{"compound": "Cu2Ca2PAs", "space_group": "P-6m2", "method": "HSE", "second-order elastic constant C33 [GPa]": 96.15, "second-order elastic constant C44 [GPa]": 40.68, "ν (Hill average)": 0.211, "aggregate compressional wave velocity VP [km s⁻¹]": 5.553, "transverse elastic wave velocity in the polycrystal [km s⁻¹]": 3.361, "elastic-constant Debye temperature TD [K]": 411.9}
{"compound": "AgEu4As", "space_group": "Cmmm", "method": "r2SCAN+D3(BJ)", "remark": "doubtful", "N(E) within ~0.2 eV of EF [states/eV per atom]": 0.852}
{"compound": "MgZrO3", "space_group": "R-3c", "method": "DD-r2SCANH", "computed band gap [eV]": 6.7}
{"compound": "InZnY2", "space_group": "P4/mmm", "method": "vdW-DF-cx", "second-order elastic constant C13 [GPa]": 54.18, "second-order elastic constant C33 [GPa]": 85.56, "second-order elastic constant C44 [GPa]": 57.29, "ν (Hill average)": 0.269, "aggregate compressional wave velocity VP [km s⁻¹]": 4.218, "transverse elastic wave velocity in the polycrystal [km s⁻¹]": 2.371}
{"compound": "YCl (yttrium monochloride)", "space_group": "R-3m", "method": "GGA-PBEsol", "mean atomic volume [Å³ per atom]": 29}
{"compound": "FeHfS2", "space_group": "P-31m", "method": "LDA", "remark": "not the ground state", "total magnetic moment per atom [Bohr magnetons per atom]": 0.6}
{"compound": "CaPd2PSi", "space_group": "I4mm", "system": "on the lattice of CaPd2PAs", "method": "r2SCAN-L", "N(E) within ~0.2 eV of EF [states/eV per atom]": 0.451}
{"compound": "RbLiTeI6", "space_group": "P312", "method": "PET-MAD-S 1.6 (machine-learned potential)", "Voigt–Reuss–Hill shear modulus [GPa]": 6.70, "E_Hill [GPa]": 16.59, "second-order elastic constant C11 [GPa]": 19.24, "second-order elastic constant C12 [GPa]": 6.24, "second-order elastic constant C13 [GPa]": 6.06, "second-order elastic constant C33 [GPa]": 19.92}
{"compound": "BiTeF", "space_group": "P3m1", "system": "+1.6% strain along the [11-20] axis, no transverse cell relaxation", "method": "r2SCAN+D3(BJ)", "strain-induced change in total energy [meV atom⁻¹]": 1.968, "uniaxial stress σ (positive in tension) [GPa]": 1.555}
{"compound": "Sc2MgCAs", "space_group": "P4/mmm", "system": "in the MgSc2CSb lattice", "method": "HSE", "N(E) within ~0.2 eV of EF [states/eV per atom]": 0.334}
{"compound": "OsSrRb2O6", "space_group": "Fm-3m", "method": "r²SCAN", "remark": "doubtful: two programs disagree under PBEsol", "computed minimum vertical band gap [eV]": 1.335}
{"compound": "AlCo2Si2", "space_group": "P-3m1", "system": "+1.5% equibiaxial strain in (10-10)", "method": "r2SCAN+rVV10", "N(E) within ~0.2 eV of EF [states/eV per atom]": 0.286}
{"compound": "PtNa2IBr5", "space_group": "P1", "method": "r2SCAN+D3(BJ)", "mean atomic volume [Å³ per atom]": 29}
{"compound": "AlB2-type titanium diboride", "method": "HSE", "N(E) within ~0.2 eV of EF [states/eV per atom]": 0.100}
{"compound": "NaO3", "space_group": "P21", "method": "r2SCAN+rVV10", "heat of formation [eV per atom]": -0.6}
{"compound": "HfAg2Cs2Se2S2", "space_group": "C2", "method": "HSE", "computed band gap [eV]": 2.8}